Relaxed structures from a DFT study of the CsCl-type IrAl(110) / 4 atomic planes of rock-salt TiN(001) / CsCl-type IrAl(110) junction

They can include metastable forms and reference structures, such as a clean host or a free molecule. Learned potentials proposed many of the starting structures, and made any amorphous part.

The stack (Al70Ir70N40Ti40), relaxed in r2SCAN under constraints:
220
Lattice="4.2331 0 0 0 21.0238 0 0 0 42" pbc="T T F"
Ir 2.117 0 6.5
Al 0 1.502 6.5
Ir 2.117 3.003 6.5
Al 0 4.505 6.5
Ir 2.117 6.007 6.5
Al 0 7.508 6.5
Ir 2.117 9.01 6.5
Al 0 10.512 6.5
Ir 2.117 12.014 6.5
Al 0 13.515 6.5
Ir 2.117 15.017 6.5
Al 0 16.519 6.5
Ir 2.117 18.02 6.5
Al 0 19.522 6.5
Ir 0 0 8.614
Al 2.117 1.502 8.614
Ir 0 3.003 8.614
Al 2.117 4.505 8.614
Ir 0 6.007 8.614
Al 2.117 7.508 8.614
Ir 0 9.01 8.614
Al 2.117 10.512 8.614
Ir 0 12.014 8.614
Al 2.117 13.515 8.614
Ir 0 15.017 8.614
Al 2.117 16.519 8.614
Ir 0 18.02 8.614
Al 2.117 19.522 8.614
Al 0 1.494 10.733
Ir 2.117 2.978 10.72
Al 0 4.484 10.695
Ir 2.117 6.008 10.69
Al 0 7.532 10.695
Ir 2.116 9.037 10.723
Al 0 10.52 10.738
Al 0 13.485 10.721
Ir 2.117 14.993 10.698
Al 0 16.516 10.672
Ir 2.116 18.041 10.696
Al 0 19.551 10.719
Ir 2.116 0.01 10.78
Ir 2.117 12.003 10.786
Ir 0 6.011 12.719
Ir 0 15.004 12.738
Ir 4.233 18.028 12.733
Ir 0 2.984 12.803
Al 2.116 4.479 12.8
Al 2.117 7.539 12.807
Ir 4.233 9.03 12.811
Al 2.116 16.515 12.755
Ir 0 0.012 12.93
Ir 0 12.001 12.941
Al 2.116 13.483 12.907
Al 2.117 19.553 12.898
Al 2.117 1.484 12.973
Al 2.116 10.528 12.982
Al 0 4.561 14.843
Ir 2.117 6.007 14.818
Al 0 16.519 14.803
Ir 2.116 17.992 14.842
Ir 2.117 2.983 14.932
Al 0 7.455 14.864
Ir 2.116 9.032 14.949
Ir 2.117 15.039 14.85
Al 0 13.658 14.984
Al 4.232 19.379 14.962
Ir 2.117 12.065 15.247
Ir 2.116 20.963 15.227
Al 0 1.647 15.305
Al 0 10.368 15.287
Ti 2.117 6.011 17.268
Ti 2.117 14.471 17.292
Ti 2.117 18.531 17.279
Ti 2.117 1.877 17.407
Ti 2.117 10.115 17.43
N 0 1.797 17.466
N 0 10.192 17.524
N 2.117 12.292 17.514
N 2.117 20.712 17.492
Ti 0 12.301 17.575
N 0 14.402 17.606
N 0 18.602 17.611
Ti 0.001 20.695 17.556
Ti 0.001 3.938 17.662
N 2.117 3.983 17.746
N 0.001 6.011 17.683
Ti 0.001 8.078 17.725
Ti 0.001 16.506 17.748
N 2.117 8.034 17.801
N 2.117 16.507 17.764
Ti 0 1.79 19.596
N 2.116 1.797 19.594
N 0 12.294 19.631
N 0.001 20.722 19.61
N 0 3.897 19.694
Ti 2.117 3.937 19.75
Ti 0.001 10.207 19.667
N 2.118 10.194 19.661
Ti 2.117 12.313 19.725
Ti 0 14.374 19.677
N 2.116 14.403 19.7
Ti 0.001 18.641 19.692
N 2.118 18.611 19.711
Ti 2.117 20.697 19.685
Ti 0 5.993 19.758
N 2.117 6.002 19.818
N 0.001 8.097 19.782
Ti 2.117 8.065 19.81
N 0.001 16.507 19.767
Ti 2.117 16.508 19.789
N 0 1.785 21.748
Ti 2.117 1.793 21.808
Ti 0.001 3.849 21.816
Ti 0 12.302 21.777
N 2.117 12.303 21.799
Ti 0.001 16.497 21.84
Ti 0 20.745 21.756
N 2.117 20.713 21.784
N 2.117 3.89 21.872
Ti 0 8.114 21.881
N 0 10.199 21.855
Ti 2.117 10.17 21.874
N 0.001 14.407 21.865
Ti 2.117 14.436 21.889
N 2.117 16.517 21.934
N 0 18.616 21.905
Ti 2.117 18.603 21.899
N 0.001 5.99 21.972
Ti 2.117 5.997 21.97
N 2.117 8.088 21.956
N 0.001 3.804 23.82
N 0 12.304 23.802
Ti 2.117 12.304 23.818
Ti 2.117 20.732 23.841
N 0.001 20.776 23.765
N 2.117 1.776 23.883
Ti 2.117 3.849 23.904
Ti 2.117 8.116 24.01
N 2.117 10.209 23.955
N 2.117 14.408 23.96
Ti 2.117 16.509 23.99
N 2.117 18.618 24.042
N 2.117 5.99 24.1
N 0.001 8.098 24.074
N 0 16.518 24.052
Ti 0 18.695 24.135
Ti 0.001 5.91 24.16
Ti 0 1.775 24.298
Ti 0 10.279 24.286
Ti 0 14.34 24.274
Al 2.117 6.141 26.262
Ir 0.001 7.848 26.339
Ir 0 16.747 26.319
Al 2.117 18.444 26.277
Ir 0 4.804 26.635
Al 2.117 9.433 26.604
Al 2.116 15.154 26.583
Ir 0.001 19.78 26.616
Al 2.117 0.333 26.702
Ir 0 1.781 26.748
Al 2.117 3.227 26.724
Ir 0.001 10.819 26.724
Ir 4.233 13.772 26.716
Al 2.117 12.293 26.763
Al 0 6.304 28.593
Ir 2.117 7.776 28.636
Ir 2.117 16.811 28.625
Al 0 18.284 28.584
Al 0 9.259 28.668
Al 0 15.329 28.659
Al 0 0.249 28.759
Ir 2.117 1.777 28.847
Al 0 3.309 28.767
Ir 2.116 4.804 28.763
Ir 2.117 10.784 28.833
Al 0 12.297 28.811
Ir 2.116 13.807 28.828
Ir 2.117 19.782 28.755
Ir 0 4.81 30.846
Al 2.117 6.294 30.833
Ir 0 7.778 30.786
Al 2.117 9.261 30.847
Al 2.117 15.327 30.845
Ir 0 16.809 30.78
Al 2.117 18.292 30.828
Ir 0.001 19.775 30.843
Al 2.117 0.256 30.871
Ir 0 1.78 30.876
Al 2.117 3.304 30.871
Ir 0.001 10.771 30.87
Al 2.117 12.295 30.894
Ir 0 13.819 30.868
Al 0 0.28 32.952
Ir 2.117 1.782 32.952
Al 0 3.283 32.952
Ir 2.117 4.785 32.952
Al 0 6.287 32.952
Ir 2.117 7.788 32.952
Al 0 9.29 32.952
Ir 2.117 10.792 32.952
Al 0 12.293 32.952
Ir 2.117 13.795 32.952
Al 0 15.297 32.952
Ir 2.117 16.798 32.952
Al 0 18.3 32.952
Ir 2.117 19.802 32.952
Al 2.117 0.28 35.066
Ir 0 1.782 35.066
Al 2.117 3.283 35.066
Ir 0 4.785 35.066
Al 2.117 6.287 35.066
Ir 0 7.788 35.066
Al 2.117 9.29 35.066
Ir 0 10.792 35.066
Al 2.117 12.293 35.066
Ir 0 13.795 35.066
Al 2.117 15.297 35.066
Ir 0 16.798 35.066
Al 2.117 18.3 35.066
Ir 0 19.802 35.066

The stack (Al70Ir70N40Ti40), relaxed in r2SCAN under constraints:
220
Lattice="4.2331 0 0 0 21.0238 0 0 0 42" pbc="T T F"
Ir 2.117 0 6.5
Al 0 1.502 6.5
Ir 2.117 3.003 6.5
Al 0 4.505 6.5
Ir 2.117 6.007 6.5
Al 0 7.508 6.5
Ir 2.117 9.01 6.5
Al 0 10.512 6.5
Ir 2.117 12.014 6.5
Al 0 13.515 6.5
Ir 2.117 15.017 6.5
Al 0 16.519 6.5
Ir 2.117 18.02 6.5
Al 0 19.522 6.5
Ir 0 0 8.614
Al 2.117 1.502 8.614
Ir 0 3.003 8.614
Al 2.117 4.505 8.614
Ir 0 6.007 8.614
Al 2.117 7.508 8.614
Ir 0 9.01 8.614
Al 2.117 10.512 8.614
Ir 0 12.014 8.614
Al 2.117 13.515 8.614
Ir 0 15.017 8.614
Al 2.117 16.519 8.614
Ir 0 18.02 8.614
Al 2.117 19.522 8.614
Ir 2.116 0.021 10.696
Al 0 1.53 10.719
Al 0 4.498 10.733
Ir 2.117 5.982 10.72
Al 0 7.488 10.695
Ir 2.117 9.012 10.69
Al 0 10.535 10.695
Ir 2.116 12.04 10.724
Al 0 13.523 10.738
Al 0 16.488 10.721
Ir 2.117 17.996 10.698
Al 0 19.52 10.672
Ir 2.116 3.014 10.78
Ir 2.117 15.006 10.786
Ir 4.233 0.007 12.732
Ir 0 9.014 12.719
Ir 0 18.008 12.738
Ir 0 5.987 12.802
Al 2.116 7.482 12.799
Al 2.117 10.542 12.807
Ir 0 12.033 12.812
Al 2.116 19.519 12.755
Al 2.117 1.532 12.898
Ir 0 3.016 12.928
Ir 0 15.005 12.941
Al 2.116 16.486 12.907
Al 2.117 4.487 12.973
Al 2.116 13.531 12.982
Al 0 7.563 14.841
Ir 2.117 9.01 14.818
Ir 2.117 18.043 14.85
Al 0 19.522 14.803
Ir 2.116 20.997 14.843
Ir 2.117 5.987 14.93
Al 0 10.458 14.865
Ir 2.116 12.036 14.95
Al 4.232 1.361 14.96
Al 0 16.662 14.983
Ir 2.115 2.944 15.224
Ir 2.117 15.069 15.247
Al 0 4.652 15.304
Al 0 13.371 15.294
Ti 2.117 0.514 17.278
Ti 2.117 9.018 17.267
Ti 2.117 17.478 17.292
Ti 2.116 4.882 17.408
Ti 2.117 13.123 17.431
N 2.116 2.694 17.494
N 0 4.803 17.468
N 0 13.199 17.524
N 2.117 15.3 17.515
N 0 0.584 17.613
Ti 0.001 2.678 17.558
Ti 0 15.309 17.577
N 0 17.41 17.607
Ti 0 6.945 17.663
N 2.117 6.99 17.747
N 0 9.018 17.684
Ti 0 11.084 17.726
N 2.117 11.04 17.801
Ti 0 19.514 17.75
N 2.117 19.514 17.765
N 0 2.705 19.612
Ti 0 4.797 19.597
N 2.116 4.803 19.595
N 0 15.301 19.633
Ti 0 0.623 19.694
N 2.117 0.594 19.714
Ti 2.117 2.679 19.687
N 0 6.903 19.695
Ti 0 13.214 19.667
N 2.117 13.201 19.661
Ti 2.116 15.32 19.727
Ti 0 17.381 19.679
N 2.116 17.41 19.703
Ti 2.116 6.944 19.751
Ti 0 8.999 19.758
N 2.117 9.008 19.82
N 0 11.104 19.783
Ti 2.117 11.072 19.811
N 0 19.514 19.769
Ti 2.117 19.516 19.791
N 0 4.792 21.749
Ti 0 2.728 21.758
N 2.116 2.697 21.786
Ti 2.117 4.801 21.811
Ti 0 6.856 21.818
Ti 0 15.308 21.779
N 2.117 15.31 21.801
Ti 0 19.505 21.842
Ti 2.117 0.586 21.901
N 4.233 0.6 21.907
N 2.117 6.897 21.874
Ti 0 11.122 21.881
Ti 2.117 13.177 21.875
N 4.233 13.206 21.855
N 0.001 17.414 21.868
Ti 2.117 17.443 21.892
N 2.117 19.524 21.937
N 0.001 8.997 21.974
Ti 2.117 9.003 21.972
N 2.117 11.095 21.957
Ti 2.117 2.715 23.842
N 0 2.76 23.768
N 0 6.81 23.822
N 0 15.31 23.804
Ti 2.117 15.31 23.819
N 2.117 4.782 23.885
Ti 2.116 6.855 23.906
N 2.117 0.602 24.044
Ti 2.116 11.122 24.011
N 2.117 13.215 23.955
N 2.117 17.415 23.963
Ti 2.117 19.516 23.993
Ti 0 0.678 24.141
N 2.117 8.997 24.101
N 0.001 11.106 24.075
N 0 19.525 24.054
Ti 0 8.918 24.161
Ti 0 4.782 24.302
Ti 0 13.286 24.292
Ti 0 17.347 24.276
Al 2.117 0.426 26.282
Al 2.117 9.147 26.264
Ir 0.001 10.854 26.345
Ir 0 19.753 26.322
Ir 0.001 1.762 26.62
Ir 0 7.812 26.638
Al 2.118 12.437 26.61
Al 2.116 18.159 26.583
Al 2.117 3.34 26.705
Al 2.117 6.235 26.728
Ir 0.001 13.824 26.727
Ir 4.233 16.778 26.719
Ir 0 4.788 26.751
Al 2.117 15.299 26.767
Al 0 0.267 28.588
Al 0 9.311 28.596
Ir 2.117 10.782 28.641
Ir 2.117 19.817 28.627
Al 0 12.266 28.671
Al 0 18.335 28.661
Ir 2.117 1.765 28.758
Al 0 3.256 28.762
Al 0 6.316 28.77
Ir 2.116 7.811 28.767
Ir 2.117 13.791 28.837
Al 0 15.303 28.814
Ir 2.116 16.814 28.831
Ir 2.117 4.784 28.851
Al 2.117 0.275 30.83
Ir 0.001 1.758 30.845
Ir 0 7.816 30.849
Al 2.117 9.3 30.836
Ir 0 10.784 30.789
Al 2.117 18.333 30.848
Ir 0 19.816 30.783
Al 2.117 3.263 30.874
Ir 0 4.786 30.879
Al 2.117 6.31 30.874
Al 2.117 12.268 30.85
Ir 0.001 13.777 30.873
Al 2.117 15.302 30.897
Ir 0 16.826 30.871
Al 0 0.283 32.955
Ir 2.117 1.785 32.955
Al 0 3.286 32.955
Ir 2.117 4.788 32.955
Al 0 6.29 32.955
Ir 2.117 7.791 32.955
Al 0 9.293 32.955
Ir 2.117 10.795 32.955
Al 0 12.296 32.955
Ir 2.117 13.798 32.955
Al 0 15.3 32.955
Ir 2.117 16.802 32.955
Al 0 18.303 32.955
Ir 2.117 19.805 32.955
Al 2.117 0.283 35.069
Ir 0 1.785 35.069
Al 2.117 3.286 35.069
Ir 0 4.788 35.069
Al 2.117 6.29 35.069
Ir 0 7.791 35.069
Al 2.117 9.293 35.069
Ir 0 10.795 35.069
Al 2.117 12.296 35.069
Ir 0 13.798 35.069
Al 2.117 15.3 35.069
Ir 0 16.802 35.069
Al 2.117 18.303 35.069
Ir 0 19.805 35.069

The stack (Al70Ir70N40Ti40), relaxed in r2SCAN under constraints:
220
Lattice="4.2331 0 0 0 21.0238 0 0 0 42" pbc="T T F"
Ir 2.117 0 6.5
Al 0 1.502 6.5
Ir 2.117 3.003 6.5
Al 0 4.505 6.5
Ir 2.117 6.007 6.5
Al 0 7.508 6.5
Ir 2.117 9.01 6.5
Al 0 10.512 6.5
Ir 2.117 12.014 6.5
Al 0 13.515 6.5
Ir 2.117 15.017 6.5
Al 0 16.519 6.5
Ir 2.117 18.02 6.5
Al 0 19.522 6.5
Ir 0 0 8.614
Al 2.117 1.502 8.614
Ir 0 3.003 8.614
Al 2.117 4.505 8.614
Ir 0 6.007 8.614
Al 2.117 7.508 8.614
Ir 0 9.01 8.614
Al 2.117 10.512 8.614
Ir 0 12.014 8.614
Al 2.117 13.515 8.614
Ir 0 15.017 8.614
Al 2.117 16.519 8.614
Ir 0 18.02 8.614
Al 2.117 19.522 8.614
Al 0 1.504 10.672
Ir 2.116 3.028 10.696
Al 0 4.536 10.721
Al 0 7.5 10.738
Ir 2.117 8.983 10.722
Al 0 10.487 10.694
Ir 2.117 12.011 10.688
Al 0 13.536 10.693
Ir 2.116 15.042 10.718
Al 0 16.527 10.733
Al 0 19.494 10.718
Ir 2.117 21.003 10.695
Ir 2.116 6.018 10.785
Ir 2.117 18.01 10.779
Ir 0 3.016 12.736
Ir 0 12.01 12.716
Ir 0.001 21.016 12.731
Al 2.117 1.505 12.753
Ir 0 8.99 12.809
Al 2.117 10.481 12.805
Al 2.117 13.541 12.796
Ir 0 15.037 12.799
Al 2.117 4.538 12.906
Ir 0 6.018 12.939
Ir 0 18.009 12.928
Al 2.117 19.492 12.897
Al 2.117 7.491 12.982
Al 2.116 16.537 12.971
Ir 2.118 0.027 14.839
Al 0 1.502 14.796
Ir 2.116 2.98 14.846
Ir 2.117 12.013 14.813
Al 0 13.459 14.837
Ir 2.117 8.989 14.947
Al 0 10.566 14.86
Ir 2.116 15.035 14.926
Al 0 4.358 14.987
Al 0.001 19.669 14.965
Ir 2.116 5.955 15.246
Ir 2.118 18.08 15.224
Al 0 7.656 15.3
Al 0 16.372 15.294
Ti 2.117 3.546 17.29
Ti 2.117 12.004 17.264
Ti 2.116 20.505 17.28
Ti 2.116 7.897 17.434
Ti 2.117 16.138 17.4
N 2.116 5.722 17.51
N 0 7.822 17.514
N 0 16.217 17.46
Ti 0 18.339 17.549
N 2.117 18.324 17.486
N 0 3.614 17.595
Ti 0 5.713 17.569
N 0 20.434 17.601
Ti 0 1.508 17.736
Ti 0 9.935 17.713
N 0 12.004 17.675
N 2.117 14.032 17.738
Ti 0 14.08 17.651
N 2.116 1.508 17.755
N 2.117 9.98 17.793
N 0 5.721 19.624
Ti 0 16.222 19.588
N 2.117 16.217 19.585
N 0 18.315 19.601
Ti 0 3.638 19.667
N 2.117 3.611 19.688
Ti 2.117 5.701 19.717
Ti 0 7.809 19.659
N 2.116 7.821 19.652
Ti 0 12.021 19.746
N 0 14.117 19.685
Ti 2.117 14.078 19.74
Ti 2.116 18.34 19.674
Ti 0 20.398 19.683
N 2.116 20.426 19.697
N 0 1.507 19.756
Ti 2.117 1.506 19.778
N 0 9.918 19.773
Ti 2.116 9.95 19.801
N 2.117 12.013 19.806
N 0 16.228 21.741
Ti 0 18.291 21.747
Ti 0 1.517 21.83
Ti 0 5.711 21.77
N 2.117 5.711 21.792
Ti 0 14.164 21.808
Ti 2.117 16.221 21.802
N 2.117 18.324 21.775
N 2.117 1.497 21.923
Ti 2.117 3.58 21.88
N 4.233 3.607 21.859
N 0.001 7.816 21.851
Ti 2.117 7.843 21.864
Ti 0.001 9.902 21.874
N 2.117 9.926 21.946
N 2.116 14.125 21.863
N 0.001 20.421 21.896
Ti 2.117 20.433 21.889
Ti 2.116 12.019 21.959
N 4.233 12.024 21.962
N 0 5.71 23.792
Ti 2.117 5.71 23.811
N 0 14.209 23.809
N 0 18.261 23.754
Ti 2.117 18.306 23.834
N 2.117 7.808 23.947
Ti 2.117 14.162 23.896
N 2.117 16.238 23.873
N 0 1.496 24.038
Ti 2.116 1.505 23.978
N 2.116 3.604 23.952
Ti 2.117 9.902 23.999
N 2.117 20.419 24.034
N 0 9.918 24.062
N 2.117 12.025 24.087
Ti 0 12.104 24.148
Ti 0.001 20.345 24.114
Ti 0 3.672 24.258
Ti 0 7.736 24.267
Ti 0 16.238 24.283
Al 2.117 20.584 26.247
Ir 0 1.262 26.302
Ir 4.232 10.161 26.323
Al 2.116 11.868 26.254
Al 2.117 2.858 26.561
Al 2.116 8.571 26.581
Ir 0 13.205 26.622
Ir 0 19.251 26.6
Ir 0.001 4.237 26.702
Ir 4.232 7.189 26.708
Al 2.117 14.781 26.711
Ir 0 16.227 26.734
Al 2.116 17.674 26.687
Al 2.117 5.715 26.751
Ir 2.117 1.198 28.609
Al 0 2.678 28.642
Ir 2.117 10.231 28.619
Al 0 11.703 28.577
Al 0 20.749 28.565
Al 0 8.748 28.65
Ir 2.117 13.204 28.748
Al 0 17.76 28.742
Ir 2.116 19.25 28.738
Ir 2.117 4.201 28.811
Al 0 5.712 28.794
Ir 2.116 7.225 28.816
Al 0 14.699 28.752
Ir 2.117 16.231 28.831
Ir 0 1.199 30.763
Al 2.117 2.681 30.827
Al 2.117 8.746 30.83
Ir 0 10.23 30.768
Al 2.117 11.713 30.815
Ir 0 13.198 30.83
Ir 0 19.257 30.826
Al 2.117 20.74 30.809
Ir 0 4.189 30.851
Al 2.117 5.712 30.875
Ir 0 7.237 30.852
Al 2.117 14.705 30.854
Ir 0 16.229 30.859
Al 2.117 17.753 30.853
Ir 2.117 1.21 32.933
Al 0 2.711 32.933
Ir 2.117 4.213 32.933
Al 0 5.715 32.933
Ir 2.117 7.216 32.933
Al 0 8.718 32.933
Ir 2.117 10.22 32.933
Al 0 11.722 32.933
Ir 2.117 13.223 32.933
Al 0 14.725 32.933
Ir 2.117 16.227 32.933
Al 0 17.728 32.933
Ir 2.117 19.23 32.933
Al 0 20.732 32.933
Ir 0 1.21 35.047
Al 2.117 2.711 35.047
Ir 0 4.213 35.047
Al 2.117 5.715 35.047
Ir 0 7.216 35.047
Al 2.117 8.718 35.047
Ir 0 10.22 35.047
Al 2.117 11.722 35.047
Ir 0 13.223 35.047
Al 2.117 14.725 35.047
Ir 0 16.227 35.047
Al 2.117 17.728 35.047
Ir 0 19.23 35.047
Al 2.117 20.732 35.047

The stack (Al68Ir68N40Ti40), relaxed in r2SCAN under constraints:
216
Lattice="4.2331 0 0 0 21.0238 0 0 0 42" pbc="T T F"
Ir 2.117 0 6.5
Al 0 1.502 6.5
Ir 2.117 3.003 6.5
Al 0 4.505 6.5
Ir 2.117 6.007 6.5
Al 0 7.508 6.5
Ir 2.117 9.01 6.5
Al 0 10.512 6.5
Ir 2.117 12.014 6.5
Al 0 13.515 6.5
Ir 2.117 15.017 6.5
Al 0 16.519 6.5
Ir 2.117 18.02 6.5
Al 0 19.522 6.5
Ir 0 0 8.614
Al 2.117 1.502 8.614
Ir 0 3.003 8.614
Al 2.117 4.505 8.614
Ir 0 6.007 8.614
Al 2.117 7.508 8.614
Ir 0 9.01 8.614
Al 2.117 10.512 8.614
Ir 0 12.014 8.614
Al 2.117 13.515 8.614
Ir 0 15.017 8.614
Al 2.117 16.519 8.614
Ir 0 18.02 8.614
Al 2.117 19.522 8.614
Ir 2.116 0.018 10.699
Al 0 1.529 10.714
Al 0 4.5 10.727
Ir 2.117 5.984 10.723
Al 0 7.484 10.697
Ir 2.117 9.006 10.691
Al 0 10.53 10.694
Ir 2.116 12.039 10.72
Al 0 13.525 10.735
Al 0 16.494 10.727
Ir 2.117 18 10.706
Al 0 19.521 10.679
Ir 2.116 3.015 10.756
Ir 2.117 15.01 10.788
Ir 0 0.014 12.742
Ir 0 9.002 12.721
Ir 0 5.984 12.811
Al 2.117 7.468 12.82
Al 2.116 10.531 12.794
Ir 4.233 12.032 12.801
Ir 0.001 18.016 12.753
Al 2.117 19.529 12.775
Al 2.117 1.538 12.878
Ir 0 3.018 12.878
Ir 0 15.007 12.944
Al 2.117 16.493 12.918
Al 2.117 4.491 12.963
Al 2.116 13.533 12.972
Ir 2.117 9.001 14.821
Al 0 10.449 14.834
Al 0 19.55 14.818
Ir 2.116 0.008 14.866
Al 0 7.542 14.872
Ir 2.116 12.021 14.926
Ir 2.118 18.05 14.873
Al 0 1.432 14.958
Ir 2.117 5.964 14.961
Al 0.001 16.662 14.988
Ir 2.116 2.991 15.079
Ir 2.118 15.058 15.25
Al 0 4.581 15.326
Al 0 13.344 15.28
Ti 2.116 0.491 17.313
Ti 2.117 8.902 17.251
Ti 2.116 17.442 17.298
Ti 2.116 13.036 17.41
Ti 2.117 4.733 17.517
N 0 13.124 17.501
N 2.116 15.242 17.501
N 0 4.704 17.579
Ti 4.232 15.248 17.558
N 0 17.356 17.618
N 0 0.532 17.711
Ti 0.001 2.607 17.665
N 2.115 2.597 17.738
Ti 0 6.814 17.714
N 0 8.895 17.684
Ti 0 10.985 17.692
N 2.117 6.866 17.792
N 2.116 10.931 17.753
N 2.117 19.474 17.8
Ti 4.232 19.469 17.768
Ti 0 13.129 19.639
N 2.117 13.113 19.63
N 0 15.225 19.606
Ti 0 4.706 19.741
N 2.116 4.714 19.729
Ti 0 8.91 19.738
N 0 11.007 19.728
Ti 2.116 15.244 19.66
Ti 0 17.311 19.677
N 2.116 17.345 19.721
Ti 0 0.543 19.811
N 2.116 0.513 19.809
N 0 2.62 19.759
Ti 2.117 2.565 19.805
N 0 6.814 19.761
Ti 2.116 6.865 19.795
N 2.116 8.914 19.844
Ti 2.116 10.951 19.756
N 4.233 19.443 19.784
Ti 2.116 19.479 19.824
Ti 0 15.26 21.712
Ti 0 10.978 21.828
N 0 13.128 21.783
Ti 2.117 13.103 21.763
N 2.117 15.225 21.753
N 0 17.337 21.845
Ti 2.117 17.341 21.846
Ti 0 2.594 21.896
N 2.116 2.605 21.941
N 0 4.709 21.884
Ti 2.117 4.701 21.855
N 2.116 6.824 21.919
Ti 4.233 6.869 21.878
N 2.117 11.022 21.903
Ti 0 19.419 21.865
N 0 0.497 21.989
Ti 2.116 0.502 21.972
N 0 8.927 21.977
Ti 2.116 8.931 21.999
N 2.116 19.427 21.969
Ti 0 13.208 23.823
Ti 2.116 15.226 23.796
N 2.116 4.7 23.918
Ti 4.232 4.687 23.924
Ti 2.116 6.778 23.944
N 4.232 11.126 23.95
N 2.115 13.17 23.86
N 0 15.237 23.902
Ti 0 17.264 23.917
N 2.117 17.312 23.903
Ti 0 0.489 24.018
Ti 2.116 2.546 23.975
N 0 6.763 23.984
Ti 2.116 11.079 23.999
Ti 2.117 19.459 23.978
N 2.116 0.486 24.148
N 2.116 8.886 24.117
N 0 2.593 24.185
N 0 19.399 24.219
Ti 0 9.108 24.541
Ir 2.117 17.106 25.94
Ir 2.116 4.753 25.988
Al 0 6.525 26.049
Ir 2.117 13.47 25.955
Al 4.232 15.231 25.992
Al 4.233 11.819 26.14
Al 0 3.07 26.154
Ir 2.117 7.958 26.206
Al 0 18.729 26.161
Ir 2.116 10.581 26.405
Al 2.116 0.285 28.029
Al 2.117 3.154 28.042
Al 2.116 15.307 27.963
Ir 4.232 4.755 28.136
Al 2.116 6.257 28.129
Ir 0 13.772 28.121
Ir 0 16.823 28.09
Al 2.116 18.449 28.092
Ir 0 1.754 28.202
Al 2.116 12.25 28.225
Ir 4.233 7.754 28.28
Ir 4.233 19.852 28.262
Al 2.116 9.208 28.382
Ir 4.233 10.727 28.372
Ir 2.117 13.806 30.247
Al 0 15.306 30.231
Ir 2.116 16.789 30.217
Al 4.233 0.28 30.334
Ir 2.116 1.758 30.306
Al 0 3.241 30.259
Ir 2.116 4.74 30.251
Al 4.233 6.227 30.283
Ir 2.116 7.72 30.349
Al 0 12.293 30.308
Al 4.233 18.298 30.271
Ir 2.116 19.796 30.323
Al 0 9.244 30.369
Ir 2.116 10.778 30.374
Al 2.116 0.257 32.402
Ir 0 1.759 32.402
Al 2.116 3.261 32.402
Ir 0 4.762 32.402
Al 2.116 6.264 32.402
Ir 0 7.766 32.402
Al 2.116 9.267 32.402
Ir 0 10.769 32.402
Al 2.116 12.271 32.402
Ir 0 13.773 32.402
Al 2.116 15.274 32.402
Ir 0 16.776 32.402
Al 2.116 18.278 32.402
Ir 0 19.779 32.402
Al 0 0.257 34.516
Ir 2.116 1.759 34.516
Al 0 3.261 34.516
Ir 2.116 4.762 34.516
Al 0 6.264 34.516
Ir 2.116 7.766 34.516
Al 0 9.267 34.516
Ir 2.116 10.769 34.516
Al 0 12.271 34.516
Ir 2.116 13.773 34.516
Al 0 15.274 34.516
Ir 2.116 16.776 34.516
Al 0 18.278 34.516
Ir 2.116 19.779 34.516
